We ran a mean-field microkinetic model on optB88-vdW//rev-vdW-DF2 (worse than guessing on published processes) on thermal ALD of Ir on Ir(211) from Ir(MeCp)(cod), then NH3 (doses: 10 Pa for 2 s then 100 Pa for 10 s, with 5 s purges, cod: 1,5-cyclooctadiene) (remark: this model missed its lab check; every site acts as a step edge in the model; the precursor already loosens a ligand as it lands; the model has no sink for the precursor's carbon, so any that stays limits growth; self-limited growth; the cycles swing, perhaps falsely, and their mean is taken) and found that its net GPC (Ir, 400 °C) is 0.48 atoms/nm².